Computed values

formula; space group; case; theory; remark; substitution energy E_sub [eV]
Ge2SiN4; R3m; Ga substituting for Si (4-fold site), 1 in 4; r²SCAN; -; 2.6
ilmenite-type calcium metastannate; -; Pt_Sn, substituted fraction x = 1/8; HSE06; -; 3.5
IrSn; P-3m1; Ge_Ir, substituted fraction x = 1/18; HSE06; doubtful; 0.8
Ga2AlN3; P31m; Sn substituting for Ga (site 1 of 2), 1 in 12; r²SCAN; -; 3.8
LaPd4Se2; P4_2/mnm; Ba_La, substituted fraction x = 1/4; HSE06; -; 1.1
rhombohedral trinickel carbide; -; N_C, substituted fraction x = 1/8; r²SCAN; -; -0.1
GaIn4P2Sb3; P1; Al_In (site 1 of 4), substituted fraction x = 1/16; HSE06; doubtful: it includes the strain energy of another functional's geometry; -0.4
Sr8RhAu2; C2/m; Cu substituting for Au, 1 in 6; PBEsol; -; 1.7
Al2GdSi2; P-3m1; Y_Gd, substituted fraction x = 1/6; PBEsol; -; 0.0
pentatitanium trisilicide; P6_3/mcm; Pt_Ti (15-fold site), substituted fraction x = 1/20; r²SCAN; -; 0.4
Cs2HfLi2Se4; C222; Ba_Cs, substituted fraction x = 1/8; PBEsol; -; 0.4
YNi3Ga2; P6/mmm; Ca substituting for Y (6-fold site), 1 in 6; r2SCAN+rVV10; -; 0.5
Ra2ScSbO6; Fm-3m; Mg substituting for Sc, 1 in 4; LDA; -; 4.7
YPt2B; P3212; Pd substituting for Pt, 1 in 18; r2SCAN+rVV10; -; 0.6
β-molybdenum diboride; R-3m; Cl_B (site 2 of 2), substituted fraction x = 1/16; r2SCAN+SOC; doubtful: it includes the strain energy of another functional's geometry; 9.3
triiron tetraoxide; I4_1/amd; P_O, substituted fraction x = 1/16; HSE06; doubtful: it includes the strain energy of another functional's geometry; 6.0
Ni4RuTa; F-43m; Rh_Ru, substituted fraction x = 1/4; PET-OMat-S (machine-learned potential); -; -0.6
Ga2S2Te; I41md; Se substituting for Te, 1 in 6; PBEsol; -; -0.3
AlLiO6Pb2; R3; Hg_Li, substituted fraction x = 1/4; LDA; doubtful: it includes the strain energy of another functional's geometry; 3.5
C2HfN5Zr6; Imm2; P_N (site 4 of 5), substituted fraction x = 1/10; PBEsol; doubtful: two programs disagree under PBEsol; 2.9
PdSiZr; Pnma; Hf_Zr, substituted fraction x = 1/8; HSE06; -; 0.2
ordered Sn0.25Ge0.3125Si0.4375; Cm; Pb_Si (site 1 of 7), substituted fraction x = 1/14; PBEsol; -; 0.9
ordered Cd0.8Zn0.2S; I-4; Br_S (next to 4 Cd), substituted fraction x = 1/15; r²SCAN; -; 1.1
C3Hf2Zr2; P-1; B_C (next to 3 Hf and 3 Zr), substituted fraction x = 1/12; HSE06; doubtful: it includes the strain energy of another functional's geometry; 1.1